Simulation summary

* La₂Ir₃Ge₄ [#63]: a learned potential, quasi-harmonic to first order, on a structure that the potential relaxed and DFT didn't direction-averaged linear CTE at 300 K (MLIP) 8.0 ×10⁻⁶ K⁻¹, MLIP-predicted mean CLTE, 300 K to 1000 K 8.3 ×10⁻⁶ K⁻¹, Grüneisen γ (300 K, ML potential) 1.66, thermal pressure coefficient αK_T at 300 K (MLIP) 3.40 MPa/K, a-axis CTE at 300 K (MLIP) 9.7 ×10⁻⁶ K⁻¹, b-axis CTE at 300 K (ML potential) 6.4 ×10⁻⁶ K⁻¹
* Hg₃In₄ [#220]: a learned potential, quasi-harmonic to first order, on a structure that the potential relaxed and DFT didn't direction-averaged linear CTE at 300 K (MLIP) 28.5 ×10⁻⁶ K⁻¹, Grüneisen γ (300 K, ML potential) 2.28, thermal pressure coefficient αK_T at 300 K (MLIP) 3.75 MPa/K, a-axis CTE at 300 K (MLIP) 28.5 ×10⁻⁶ K⁻¹, b-axis CTE at 300 K (ML potential) 28.5 ×10⁻⁶ K⁻¹, linear thermal expansion coefficient α_c at 300 K calculated with a machine learning interatomic potential 28.5 ×10⁻⁶ K⁻¹